Calculated properties

r2SCAN on HSE06 geometries gives Ca on Al's site next to Zr on Al's site in wurtzite AlN (P63mc) (charge -1, spin 1/2, about Cs symmetry, nucleus: Al with 4 N at 1.89 to 1.90 Å, 5.29 Å from the atom with the most spin) a ²⁷Al quadrupolar coupling constant of 2.04 MHz and a net unpaired spin inside the atomic Voronoi polyhedron of 0.003 electrons.